First-principles data

Within RPBE//r2SCAN+rVV10, the reaction O(surface) + H2S(g) → S(surface) + H2O(g) on initially bare α-Al2O3(1-102), after replacing 4.1 O per nm² by S (1.22 nm² surface cell) (remark: not checked against measurements) is found to have an average ΔE of reaction over the coverage range from zero to the present coverage of 0.67 eV and an interval-averaged reaction energy (coverage from 1.6/nm² to the current coverage) of 0.70 eV.
Within RPBE//rev-vdW-DF2, adsorbed HCO on Ir(211) with preadsorbed CO at 9.1 per nm² (surface cell area 1.09 nm²) (remark: the same calculation in rev-vdW-DF2 missed its lab check on clean surfaces) is found to have an E$_{form}$ (ref. CH$_{4}$(g), H$_{2}$O(g), H$_{2}$(g)) of 2.54 eV and a change in adsorption energy relative to the clean surface (positive = weaker binding) of 1.36 eV.
Within r2SCAN on r2SCAN+rVV10 geometries, the reaction Si-O + CH3OH → Si-OCH3 + H-O of one molecule with one Si-O bond in amorphous HfSiO$_{4}$ network (at one 1.6 Å bond chosen for a low-energy saddle point, where the Si under attack has 4 O neighbours and the leaving O has 1 Si and 1 Hf, its other bond lying at 151° to this one) (remark: not checked against measurements; a learned potential made the glass; other bonds change too; the search is unsure in glasses with a metal) is found to have a relative energy ΔE of the reactant complex (free gas + empty glass = 0) of -0.66 eV.
F/WC(0001) (W-terminated, clean), single adatom was studied in rev-vdW-DF2 (remark: not checked against measurements), where its E$_{b}$ of the adatom relative to the free atom (negative = bound) equals -5.247 eV.
The vacancy–Ti complex (Vac$_\text{In}$–Ti$_\text{In}$) in bixbyite In$_{2}$O$_{3}$ (space group #206) (at In sites with 6 O neighbors (average 2.18 Å) and 6 O neighbors (average 2.19 Å), spin moment 1 μB in the -1 charge state and 0 μB in the -2 charge state, with the -1 charge state in a metastable structure) was studied in HISS (remark: one charge is never the lowest (negative U); the host also self-traps holes; from an extrapolated curve; such barriers missed their lab check, and real ones can be far lower), where its hole capture barrier E$_{b}$ (classical, CCD, initial charge state q = -2) equals 0.14 eV.
Al(N(CH$_{3}$)$_{2}$)2(EtCp) adsorbed on Al/Ru-terminated RuAl(110) was studied in detailed balance with unit sticking on r2SCAN+rVV10//rev-vdW-DF2 (remark: the same calculation in rev-vdW-DF2 missed its lab check on binding energies; an adsorbate's ring lies on the surface, and has nearly left its metal; the slab's lower magnetic state isn't used), where its log10(k$_{des}$/s⁻¹) at 200 °C equals -25.8, its log10(k$_{des}$/s⁻¹) at 300 °C equals -17.3 and its log10(k$_{des}$/s⁻¹) at 400 °C equals -11.4.
In on C's site in Ti2AlC (space group P63/mmc) was studied in r2SCAN meta-GGA (remark: not checked against measurements), where its In impurity formation energy, referenced to bulk In and diamond equals 8.07 eV.
Within HSE06 on r2SCAN geometries, an O atom (bonded to 2 In and 1 Zn; to 2 In, 1 Ga and 1 Zn without the defect; 3.51 Å from the defect) at interstitial H (charge +1; as a hydroxyl; nearest metals Ga at 2.5 Å, In at 2.6 Å, In at 2.7 Å, In at 2.8 Å and In at 2.8 Å) in non-crystalline In–Ga–Zn oxide with [In]:[Ga]:[Zn] = 3:2:1 (remark: such values missed their lab check; a learned potential made the glass) is found to have a ¹⁷O QCC (C_Q) of 4.26 MHz.